| compound | symmetry | case | measured | method | remark | γ_surf [J m⁻²] |
|---|---|---|---|---|---|---|
| B1 KH | - | (001) facet, 22.4 Å thin film | - | GGA-PBEsol | - | 0.2 |
| rocksalt YN | - | (001) facet, 9.7 Å thin film | - | RPBE | doubtful: it includes the strain energy of another functional's geometry | 0.8 |
| AgCuAl | Imm2, No. 44 | (100) facet, 6.0 Å thin film | - | PET-MAD-S 1.6 (machine-learned potential) | doubtful | 1.4 |
| VWSi4 | Cmmm, No. 65 | (010) facet, 15.6 Å thin film | - | r²SCAN | - | 2.4 |
| 3C-AlN | - | (110) facet, 7.8 Å thin film | - | PBEsol+D3 | doubtful: it includes the strain energy of another functional's geometry | 2.8 |
| δ′-Ti2N | - | (001) facet, 4.4 Å thin film | - | r²SCAN | doubtful: it includes the strain energy of another functional's geometry | 1.8 |
| NiSi | Pmmn, No. 59 | (110) facet, 6.6 Å thin film | - | MACE-MPA-0 (machine-learned potential) | doubtful | 1.2 |
| InTe | Fm-3m, No. 225 | (001) facet, 12.6 Å thin film | - | SevenNet-0 (machine-learned potential) | - | 0.1 |
| ScCdInO4 | R3m, No. 160 | (11-20) facet, 6.8 Å thin film | - | DFT-LDA | - | 1.2 |
| KYF4 | R-3m | (11-20) surface, 4.0 Å film | - | rev-vdW-DF2 | doubtful: it includes the strain energy of another functional's geometry | 0.4 |
| ordered CuTe0.5Se0.5 | P-6m2, No. 187 | (11-20) facet, 10.1 Å thin film | - | r2SCAN+SOC | doubtful: it includes the strain energy of another functional's geometry | 0.2 |
| B2 NiAl | Pm-3m, No. 221 | (110) facet, 12.1 Å thin film | - | MEAM (force field) | - | 1.7 |
| NaCl-type AgCl | - | (110) facet, 9.6 Å thin film | - | rSCAN | doubtful: it includes the strain energy of another functional's geometry | 0.4 |
| InGaS3 | Cm, No. 8 | (010) facet, 5.8 Å thin film | - | MACE-MPA-0 (machine-learned potential) | - | 0.4 |
| delafossite PdCoO2 | R-3m | (10-10) surface, 5.8 Å film | - | CHGNet 0.3.0 (machine-learned potential) | - | 0.9 |
| zinc-blende InP | F-43m | (110) surface, 12.6 Å film | surface energy 0.86 J/m² (single crystal, (110) face, indentation bend fracture) | PET-OMAD-S (machine-learned potential) | - | 0.7 |